Relaxed structures from a DFT study of S on Ge's site at the 30° Shockley partial in Ge (Fd-3m)

They can include metastable forms and reference structures, such as a clean host or a free molecule. Learned potentials proposed many of the starting structures, and made any amorphous part.

The defect in the dipole's cell (Ge575S), relaxed in r2SCAN:
576
Lattice="21.4749 -19.7064 0.976 20.3655 19.7064 -0.8394 0 0 16.0607" pbc="T T T"
Ge 12.506 6.934 -0.278
Ge 12.513 9.418 -0.322
Ge 28.772 10.257 -0.3
Ge 17.228 6.144 -0.158
Ge 26.506 6.95 -0.213
Ge 26.477 9.404 -0.214
Ge 14.851 10.235 -0.208
Ge 21.846 10.233 -0.151
Ge 14.873 12.706 -0.187
Ge 24.166 13.514 -0.153
Ge 21.955 2.857 -0.051
Ge 17.285 3.686 -0.089
Ge 24.259 3.679 -0.085
Ge 24.198 6.135 -0.143
Ge 19.55 6.957 -0.134
Ge 19.526 9.416 -0.149
Ge 21.851 12.692 -0.121
Ge 17.213 13.518 -0.125
Ge 17.268 15.981 -0.052
Ge 24.201 15.971 -0.084
Ge 19.608 16.808 -0.03
Ge 26.658 -0.472 0.111
Ge 19.773 -0.416 0.09
Ge 15.206 0.405 0.078
Ge 22.081 0.402 0.065
Ge 19.897 -2.872 0.201
Ge 12.939 -0.428 0.155
Ge 28.955 0.287 0.159
Ge 24.541 -3.721 0.261
Ge 12.972 -2.898 0.285
Ge 26.855 -2.915 0.324
Ge 10.747 -6.298 0.45
Ge 29.324 -6.984 0.466
Ge 10.741 -3.892 0.454
Ge 8.409 -7.018 0.572
Ge 31.671 -6.169 0.599
Ge 31.702 -3.701 0.606
Ge 6.137 -2.892 0.693
Ge 34.046 -2.847 0.9
Ge 6.199 -0.408 0.869
Ge 3.942 0.427 0.964
Ge 41.252 -0.423 1.085
Ge 38.953 0.416 1.132
Ge 4.226 2.884 1.196
Ge 34.233 -0.388 1.326
Ge 6.597 3.682 1.282
Ge 6.644 6.147 1.374
Ge 34.548 3.765 1.467
Ge 34.574 6.204 1.516
Ge 8.995 6.926 1.593
Ge 29.958 6.996 1.631
Ge 32.245 2.983 1.672
Ge 29.942 9.441 1.669
Ge 11.353 10.235 1.674
Ge 9.599 -0.649 1.793
Ge 11.438 2.808 1.758
Ge 27.732 3.64 1.806
Ge 13.76 3.668 1.839
Ge 13.715 6.133 1.757
Ge 27.678 6.113 1.77
Ge 16.044 6.956 1.834
Ge 16.029 9.421 1.813
Ge 25.315 10.226 1.801
Ge 25.312 12.678 1.833
Ge 18.465 2.862 1.943
Ge 25.423 2.851 1.925
Ge 20.778 3.679 1.944
Ge 20.717 6.136 1.883
Ge 23.03 6.954 1.864
Ge 23.003 9.409 1.852
Ge 18.358 10.236 1.855
Ge 18.371 12.698 1.884
Ge 20.698 13.517 1.896
Ge 23.068 16.808 1.947
Ge 20.746 15.977 1.969
Ge 16.298 -0.418 2.137
Ge 23.223 -0.429 2.099
Ge 11.753 0.382 2.137
Ge 18.601 0.408 2.095
Ge 25.509 0.396 2.085
Ge 18.744 -16.82 2.169
Ge 21.071 -15.992 2.157
Ge 21.127 -13.533 2.238
Ge 21.06 -3.698 2.227
Ge 16.426 -2.875 2.229
Ge 23.369 -2.883 2.243
Ge 30.09 -0.443 2.167
Ge 16.516 -12.69 2.29
Ge 23.455 -12.716 2.262
Ge 23.472 -10.256 2.3
Ge 16.518 -10.24 2.322
Ge 18.83 -9.423 2.289
Ge 18.807 -6.969 2.282
Ge 25.79 -6.985 2.344
Ge 14.173 -6.164 2.34
Ge 21.119 -6.154 2.279
Ge 14.132 -3.709 2.29
Ge 11.893 -9.461 2.438
Ge 25.803 -9.447 2.356
Ge 28.12 -6.172 2.438
Ge 28.076 -3.709 2.369
Ge 9.58 -3.007 2.428
Ge 32.23 0.637 2.363
Ge 30.493 -10.298 2.533
Ge 11.88 -7.021 2.468
Ge 30.404 -2.871 2.487
Ge 32.855 -6.996 2.628
Ge 7.251 -6.209 2.597
Ge 7.273 -3.772 2.646
Ge 35.195 -6.176 2.797
Ge 7.571 0.374 2.797
Ge 35.244 -3.708 2.882
Ge 37.608 -2.9 2.949
Ge 2.818 -0.425 2.958
Ge 0.531 0.416 3.011
Ge 37.882 -0.438 3.155
Ge 35.626 0.4 3.235
Ge 7.798 2.82 3.272
Ge 35.693 2.886 3.417
Ge 33.425 7.016 3.542
Ge 31.093 3.885 3.643
Ge 10.177 6.071 3.637
Ge 10.172 3.577 3.692
Ge 31.088 6.294 3.657
Ge 12.515 6.923 3.744
Ge 12.522 9.402 3.707
Ge 28.786 10.246 3.702
Ge 28.869 2.882 3.847
Ge 26.511 6.953 3.785
Ge 26.481 9.41 3.79
Ge 14.855 10.232 3.813
Ge 14.878 12.704 3.841
Ge 14.957 2.855 3.894
Ge 17.28 3.678 3.932
Ge 24.258 3.683 3.927
Ge 17.222 6.139 3.861
Ge 24.201 6.138 3.868
Ge 19.546 6.955 3.884
Ge 19.524 9.415 3.866
Ge 21.845 10.234 3.864
Ge 21.855 12.695 3.893
Ge 17.216 13.514 3.9
Ge 24.173 13.518 3.858
Ge 24.217 15.976 3.926
Ge 21.954 2.86 3.964
Ge 17.27 15.975 3.98
Ge 19.605 16.806 3.996
Ge 19.783 -0.415 4.108
Ge 26.636 -0.425 4.127
Ge 15.091 0.403 4.131
Ge 22.073 0.406 4.094
Ge 28.895 0.416 4.076
Ge 22.21 -16.819 4.157
Ge 17.628 -15.979 4.205
Ge 24.551 -15.991 4.188
Ge 17.593 -3.695 4.241
Ge 19.894 -2.871 4.221
Ge 12.778 -0.453 4.235
Ge 17.665 -13.522 4.277
Ge 24.614 -13.53 4.272
Ge 19.981 -12.703 4.256
Ge 26.955 -12.723 4.346
Ge 19.989 -10.245 4.293
Ge 15.364 -9.419 4.339
Ge 22.309 -9.43 4.304
Ge 15.344 -6.97 4.337
Ge 22.289 -6.972 4.296
Ge 24.611 -6.161 4.333
Ge 17.649 -6.149 4.29
Ge 24.556 -3.703 4.273
Ge 12.976 -2.9 4.308
Ge 26.871 -2.874 4.327
Ge 13.065 -10.259 4.415
Ge 26.983 -10.254 4.378
Ge 29.324 -9.446 4.508
Ge 29.334 -6.964 4.47
Ge 10.7 -6.167 4.472
Ge 10.685 -3.705 4.485
Ge 31.693 -3.626 4.539
Ge 8.404 -7.014 4.582
Ge 31.675 -6.117 4.579
Ge 6.177 -2.921 4.699
Ge 6.385 -0.455 4.818
Ge 34.081 -2.86 4.883
Ge 4.078 0.407 4.934
Ge 32.318 0.65 4.926
Ge 34.456 -0.419 5.224
Ge 41.235 -0.428 5.151
Ge 38.96 0.418 5.213
Ge 4.246 2.875 5.201
Ge 6.61 3.674 5.277
Ge 34.59 3.789 5.443
Ge 6.653 6.144 5.378
Ge 34.592 6.225 5.523
Ge 32.293 3.014 5.552
Ge 9.001 6.931 5.601
Ge 29.943 7.049 5.691
Ge 29.938 9.479 5.707
Ge 11.347 10.26 5.679
Ge 11.407 2.791 5.789
Ge 27.698 3.722 5.836
Ge 13.705 6.121 5.785
Ge 27.658 6.173 5.801
Ge 16.028 9.414 5.832
Ge 25.313 10.226 5.81
Ge 25.306 12.676 5.85
Ge 30.291 -0.367 5.946
Ge 25.413 2.871 5.948
Ge 13.742 3.65 5.865
Ge 20.721 6.137 5.898
Ge 16.038 6.948 5.854
Ge 23.034 6.953 5.879
Ge 23.003 9.408 5.866
Ge 18.359 10.23 5.874
Ge 18.376 12.692 5.905
Ge 20.703 13.516 5.913
Ge 18.474 2.864 5.961
Ge 20.785 3.681 5.963
Ge 20.754 15.975 5.985
Ge 23.08 16.807 5.959
Ge 16.339 -0.417 6.118
Ge 23.219 -0.419 6.131
Ge 18.634 0.411 6.104
Ge 25.499 0.415 6.112
Ge 18.754 -16.814 6.195
Ge 21.077 -15.983 6.182
Ge 21.069 -3.69 6.242
Ge 16.433 -2.872 6.241
Ge 21.132 -13.523 6.257
Ge 16.532 -12.675 6.299
Ge 23.458 -12.703 6.28
Ge 16.527 -10.227 6.336
Ge 23.48 -10.241 6.316
Ge 18.838 -9.414 6.306
Ge 18.812 -6.96 6.301
Ge 14.181 -6.16 6.35
Ge 21.125 -6.146 6.296
Ge 14.14 -3.707 6.314
Ge 23.379 -2.872 6.257
Ge 11.58 0.357 6.259
Ge 11.896 -9.451 6.425
Ge 25.812 -9.428 6.372
Ge 11.888 -7.016 6.431
Ge 25.808 -6.962 6.355
Ge 28.141 -6.138 6.442
Ge 28.109 -3.665 6.365
Ge 30.442 -2.803 6.449
Ge 30.494 -10.29 6.544
Ge 32.842 -6.962 6.626
Ge 7.245 -6.215 6.615
Ge 9.547 -2.994 6.576
Ge 7.25 -3.78 6.692
Ge 35.186 -6.165 6.816
Ge 35.23 -3.695 6.905
Ge 2.882 -0.424 6.933
Ge 7.386 0.413 6.921
Ge 37.589 -2.889 6.969
Ge 0.592 0.416 7.006
Ge 37.781 -0.419 7.201
Ge 9.527 -0.643 7.252
Ge 35.505 0.457 7.283
Ge 7.761 2.844 7.306
Ge 35.667 2.926 7.434
Ge 31.145 3.775 7.606
Ge 31.129 6.221 7.645
Ge 33.435 7.035 7.551
Ge 10.153 3.587 7.713
Ge 10.167 6.08 7.655
Ge 12.51 9.428 7.721
Ge 28.768 10.275 7.723
Ge 28.877 2.922 7.827
Ge 12.504 6.941 7.76
Ge 26.492 6.986 7.812
Ge 26.47 9.431 7.811
Ge 14.851 10.236 7.827
Ge 29.046 0.471 7.888
Ge 14.972 2.853 7.907
Ge 17.288 3.687 7.946
Ge 17.23 6.144 7.877
Ge 24.196 6.142 7.892
Ge 19.552 6.958 7.901
Ge 19.528 9.416 7.885
Ge 21.848 10.233 7.882
Ge 14.872 12.707 7.855
Ge 21.852 12.692 7.913
Ge 17.212 13.518 7.913
Ge 24.168 13.51 7.879
Ge 24.202 15.968 7.949
Ge 21.958 2.86 7.987
Ge 24.258 3.686 7.954
Ge 17.267 15.981 7.991
Ge 19.608 16.808 8.009
Ge 26.764 -0.4 8.08
Ge 15.204 0.406 8.116
Ge 22.105 0.408 8.147
Ge 22.227 -16.818 8.169
Ge 17.621 -15.974 8.222
Ge 24.567 -15.991 8.195
Ge 19.907 -2.865 8.242
Ge 12.938 -0.427 8.189
Ge 19.79 -0.41 8.15
Ge 17.666 -13.515 8.293
Ge 24.622 -13.529 8.282
Ge 19.983 -12.697 8.273
Ge 19.997 -10.238 8.309
Ge 22.317 -9.42 8.32
Ge 22.304 -6.96 8.309
Ge 17.648 -6.139 8.308
Ge 24.627 -6.144 8.344
Ge 17.599 -3.683 8.259
Ge 24.58 -3.683 8.282
Ge 12.972 -2.896 8.317
Ge 26.901 -2.854 8.329
Ge 26.963 -12.725 8.356
Ge 26.987 -10.252 8.39
Ge 13.055 -10.227 8.429
Ge 15.366 -9.414 8.355
Ge 15.341 -6.964 8.355
Ge 29.325 -9.436 8.519
Ge 29.333 -6.951 8.48
Ge 10.748 -6.292 8.479
Ge 10.741 -3.888 8.483
Ge 31.68 -3.598 8.535
Ge 8.408 -7.005 8.598
Ge 31.667 -6.093 8.588
Ge 6.138 -2.895 8.725
Ge 34.048 -2.826 8.899
Ge 6.196 -0.41 8.903
Ge 3.938 0.427 9.002
Ge 41.264 -0.424 9.145
Ge 38.972 0.416 9.209
Ge 4.226 2.885 9.23
Ge 34.334 -0.371 9.269
Ge 6.598 3.685 9.313
Ge 6.645 6.152 9.404
Ge 34.575 3.799 9.476
Ge 34.597 6.235 9.537
Ge 32.256 3.092 9.635
Ge 8.995 6.936 9.62
Ge 29.958 7.056 9.659
Ge 29.943 9.484 9.698
Ge 11.337 10.285 9.701
Ge 9.597 -0.65 9.821
Ge 11.437 2.809 9.789
Ge 27.713 3.751 9.828
Ge 13.714 6.135 9.789
Ge 27.671 6.195 9.802
Ge 16.029 9.423 9.847
Ge 25.317 10.228 9.84
Ge 30.156 -0.377 9.885
Ge 13.758 3.67 9.871
Ge 20.72 6.137 9.917
Ge 16.043 6.959 9.867
Ge 23.033 6.956 9.901
Ge 23.006 9.41 9.886
Ge 18.358 10.237 9.889
Ge 18.37 12.699 9.921
Ge 25.314 12.678 9.868
Ge 20.698 13.517 9.931
Ge 18.47 2.864 9.978
Ge 25.448 2.868 9.959
Ge 20.783 3.68 9.981
Ge 20.745 15.976 10.006
Ge 23.069 16.805 9.982
Ge 18.603 0.411 10.139
Ge 32.298 0.709 10.054
Ge 18.756 -16.815 10.205
Ge 21.08 -15.986 10.192
Ge 16.3 -0.416 10.174
Ge 23.366 -0.4 10.153
Ge 11.748 0.383 10.168
Ge 25.714 0.423 10.155
Ge 21.134 -13.526 10.271
Ge 16.536 -12.668 10.316
Ge 23.461 -12.707 10.293
Ge 23.482 -10.243 10.33
Ge 18.846 -9.405 10.319
Ge 18.826 -6.95 10.312
Ge 21.142 -6.133 10.309
Ge 14.134 -3.702 10.321
Ge 21.097 -3.675 10.258
Ge 16.429 -2.87 10.262
Ge 23.418 -2.858 10.277
Ge 16.534 -10.219 10.351
Ge 25.812 -9.429 10.385
Ge 25.808 -6.962 10.369
Ge 14.178 -6.154 10.371
Ge 28.105 -3.669 10.379
Ge 30.414 -2.785 10.448
Ge 11.901 -9.442 10.469
Ge 11.885 -7.006 10.499
Ge 28.136 -6.139 10.457
Ge 9.58 -3.006 10.459
Ge 30.491 -10.283 10.558
Ge 7.254 -6.213 10.631
Ge 32.823 -6.925 10.652
Ge 7.274 -3.775 10.679
Ge 35.178 -6.154 10.826
Ge 7.572 0.375 10.828
Ge 35.21 -3.685 10.91
Ge 37.583 -2.892 10.983
Ge 2.819 -0.428 11.002
Ge 0.532 0.415 11.064
Ge 37.82 -0.43 11.212
Ge 35.538 0.4 11.304
Ge 7.798 2.822 11.302
Ge 35.677 2.887 11.436
Ge 31.132 3.979 11.644
Ge 33.452 7.049 11.566
Ge 10.171 3.581 11.721
Ge 10.175 6.077 11.664
Ge 31.115 6.365 11.67
Ge 12.512 9.422 11.726
Ge 28.791 10.245 11.747
Ge 28.915 2.989 11.805
Ge 12.51 6.936 11.767
Ge 26.516 6.963 11.84
Ge 26.484 9.416 11.836
Ge 14.848 10.244 11.841
Ge 14.956 2.854 11.922
Ge 17.222 6.139 11.891
Ge 24.209 6.138 11.903
Ge 19.545 6.956 11.915
Ge 19.526 9.415 11.897
Ge 21.846 10.234 11.896
Ge 14.863 12.717 11.869
Ge 21.857 12.694 11.925
Ge 17.205 13.52 11.931
Ge 24.176 13.514 11.893
Ge 29.359 0.584 11.957
Ge 21.97 2.862 11.997
Ge 17.279 3.679 11.962
Ge 24.274 3.682 11.963
Ge 17.251 15.982 12.011
Ge 24.221 15.973 11.959
Ge 19.591 16.806 12.027
Ge 19.821 -0.41 12.131
Ge 22.126 0.409 12.115
Ge 22.209 -16.819 12.193
Ge 17.619 -15.98 12.23
Ge 24.551 -15.99 12.221
Ge 19.91 -2.864 12.248
Ge 26.998 -0.345 12.218
Ge 15.082 0.403 12.159
Ge 17.664 -13.52 12.307
Ge 24.613 -13.529 12.304
Ge 19.982 -12.697 12.287
Ge 19.997 -10.235 12.323
Ge 22.32 -9.415 12.334
Ge 22.313 -6.95 12.326
Ge 17.66 -6.138 12.319
Ge 17.606 -3.687 12.269
Ge 24.619 -3.659 12.307
Ge 12.974 -2.9 12.339
Ge 12.772 -0.453 12.265
Ge 26.954 -12.72 12.376
Ge 26.981 -10.25 12.407
Ge 13.082 -10.235 12.443
Ge 15.379 -9.402 12.368
Ge 15.354 -6.956 12.367
Ge 24.642 -6.131 12.363
Ge 26.957 -2.824 12.368
Ge 29.322 -9.44 12.536
Ge 29.324 -6.956 12.497
Ge 10.701 -6.166 12.506
Ge 10.684 -3.704 12.517
Ge 8.407 -7.015 12.621
Ge 31.638 -6.049 12.622
Ge 31.637 -3.524 12.595
Ge 32.006 0.698 12.563
Ge 6.18 -2.924 12.732
Ge 6.393 -0.458 12.85
Ge 34.034 -2.836 12.917
Ge 4.088 0.406 12.965
Ge 34.156 -0.377 13.22
Ge 41.2 -0.427 13.192
Ge 4.248 2.874 13.232
Ge 38.908 0.415 13.261
Ge 6.611 3.675 13.307
Ge 6.653 6.145 13.407
Ge 32.267 2.958 13.522
Ge 34.563 3.764 13.46
Ge 34.578 6.206 13.55
Ge 9 6.931 13.63
Ge 29.963 7.02 13.736
Ge 11.341 10.268 13.703
Ge 11.406 2.792 13.818
Ge 13.703 6.122 13.807
Ge 27.681 6.136 13.839
Ge 29.945 9.457 13.75
Ge 13.74 3.651 13.89
Ge 27.736 3.672 13.858
Ge 20.722 6.137 13.927
Ge 16.035 6.951 13.88
Ge 23.035 6.952 13.909
Ge 16.025 9.417 13.856
Ge 23.004 9.407 13.898
Ge 18.357 10.231 13.901
Ge 25.315 10.223 13.854
Ge 18.374 12.693 13.929
Ge 25.308 12.673 13.888
Ge 20.701 13.516 13.94
Ge 18.474 2.863 13.987
Ge 25.438 2.859 13.979
Ge 20.785 3.681 13.988
Ge 20.752 15.975 14.01
Ge 23.078 16.807 13.986
Ge 16.337 -0.419 14.136
Ge 23.287 -0.419 14.139
Ge 18.63 0.41 14.113
Ge 25.6 0.403 14.111
Ge 18.732 -16.818 14.227
Ge 21.061 -15.988 14.213
Ge 21.122 -13.53 14.288
Ge 16.52 -12.686 14.328
Ge 23.449 -12.711 14.31
Ge 23.471 -10.251 14.346
Ge 18.836 -9.417 14.336
Ge 18.815 -6.962 14.33
Ge 21.129 -6.146 14.325
Ge 14.139 -3.709 14.343
Ge 21.079 -3.689 14.268
Ge 16.433 -2.874 14.267
Ge 23.394 -2.874 14.282
Ge 11.579 0.357 14.289
Ge 16.524 -10.234 14.366
Ge 25.802 -9.445 14.403
Ge 25.792 -6.984 14.391
Ge 14.181 -6.162 14.38
Ge 28.068 -3.728 14.427
Ge 11.899 -9.457 14.457
Ge 11.888 -7.021 14.464
Ge 28.125 -6.186 14.487
Ge 30.491 -10.289 14.571
Ge 9.548 -2.995 14.608
S 30.264 -0.688 14.631
Ge 32.825 -6.95 14.65
Ge 7.247 -6.219 14.652
Ge 7.253 -3.783 14.727
Ge 30.402 -2.957 14.667
Ge 35.169 -6.153 14.846
Ge 35.204 -3.681 14.932
Ge 37.563 -2.883 15
Ge 2.884 -0.425 14.957
Ge 0.594 0.414 15.025
Ge 7.391 0.413 14.951
Ge 37.647 -0.407 15.223
Ge 9.53 -0.644 15.286
Ge 35.307 0.452 15.306
Ge 7.763 2.845 15.335
Ge 35.618 2.909 15.468
Ge 31.163 3.644 15.646
Ge 33.421 6.998 15.584
Ge 10.154 3.586 15.743
Ge 10.167 6.079 15.683
Ge 31.132 6.124 15.687
Ge 28.897 2.771 15.845
Ge 14.97 2.853 15.933
Ge 22.221 -16.82 16.196
Ge 24.562 -15.994 16.223
Ge 17.586 -15.991 16.254
Ge 17.645 -13.53 16.324
Ge 24.617 -13.534 16.311
Ge 19.966 -12.712 16.304
Ge 19.984 -10.253 16.34
Ge 22.285 -6.981 16.342
Ge 17.641 -6.149 16.336
Ge 17.592 -3.692 16.284
Ge 26.959 -12.735 16.386
Ge 26.98 -10.265 16.422
Ge 15.356 -9.432 16.385
Ge 22.304 -9.438 16.351
Ge 15.333 -6.979 16.384
Ge 24.605 -6.175 16.381
Ge 13.044 -10.256 16.46
Ge 29.32 -9.461 16.556
